Calculations on V_Ga near the Al₂O₃/In₀.₅Ga₀.₅As(001) interface with As termination (5.4 Å into the In0.5Ga0.5As from interface 2, the lower As-terminated (001) face of In0.5Ga0.5As against Al2O3, at a site bonded to 4 As, Fermi level at the VBM of In0.5Ga0.5As, against α-Ga) with r2SCAN (remark: one site in one model; not checked against measurements) yield a formation energy (q = -2) of 3.54 eV and a formation energy (q = -3) of 4.00 eV. Calculations on interstitial O near the interface of Si2N2O on Si(001) (4.4 Å into the amorphous Si2N2O from interface 1, bonded to 2 Si at charge 0, bonded to 3 Si at charge -2, Fermi level at the VBM of Si, against O2 molecules) with HISS (remark: one site in one model; not converged with the cell's size; not checked against measurements) yield a formation energy (q = -2) of 1.50 eV.